Ti3O (P6322); r2SCAN meta-GGA; magnetic moment: 0.00 μB per atom